formula, symmetry, method, Cu 3d orbital occupancy per atom, occupied Cu 3d band centre relative to the VBM [eV], Mn 3d orbital occupancy per atom, occupied Mn 3d band centre relative to the VBM [eV], V 3d orbital occupancy per atom, occupied V 3d band centre relative to the VBM [eV]
CuMn2V3(PO4)6, P1, r2SCAN+U, 9.1, -2.30, 5.1, -3.05, 2.9, -4.42